Calculated properties

Calculations on Hf₃Al (#59) with r2SCAN yield a density of electronic states g(E) within roughly 0.4 eV on either side of the Fermi level of 0.724 states/eV per atom.
With PBEsol, we obtain for Co₂PtNi₃ (#156) a density of electronic states g(E) within roughly 0.4 eV on either side of the Fermi level of 1.282 states/eV per atom, a spin polarisation near the Fermi level of -65.92 % and a max. atomic spin moment ms of 1.773 μ_B.